Simulation summary

tetragonal Co₄WTi₅(101) surface (P4/mmm), 11.8 Å film by r²SCAN+rVV10 -> surface energy 3.12 J/m²
orthorhombic ordered PbS₀.₈₇₅Se₀.₁₂₅ (Cmmm), P_S (site 2 of 3), 1 in 14 by r2SCAN -> lattice constant a 8.439 Å, lattice constant b 24.02 Å, lattice constant c 4.229 Å, mean distance from the doped site to its 6 nearest neighbours 2.923 Å, change in volume per atom -0.828 %
SrCaYO3 (C2/m) by r2SCAN -> density 4.951 g/cm³, mean distance to the nearest neighbour 2.403 Å, lattice constant a 18.15 Å, lattice constant b 3.455 Å, lattice constant c 5.996 Å, β of the conventional cell 109.3 °
TiSnNbS6 (Cm), Bi substituting for Sn, 25% Bi by HSE06+D3(BJ) -> density of states within about 0.4 eV of the Fermi level 0.128 states/eV per atom
pyrochlore manganese pyroantimonate, S_O (4-fold site), 1 in 28 by PBEsol (remark: not the ground state) -> substitution energy 0.86 eV
trigonal SnHfS₄ (P3m1) by HSE06+D3(BJ) -> theoretical widest gap near the Fermi level 1.972 eV, theoretical gap between filled and empty levels 1.972 eV
hexagonal ZnSc₆Te₂ (P6̄2m) by BEEF-vdW (remark: doubtful: it includes the strain energy of another functional's geometry) -> formation energy -0.59 eV per atom
L21 AlCo₂Mn, Ir_Co, 1 in 16 by HSE06 -> density of states within about 0.4 eV of the Fermi level 0.402 states/eV per atom, spin polarisation near the Fermi level -23.26 %, net spin moment of the cell 41.81 μB, largest spin moment on one atom 3.511 μB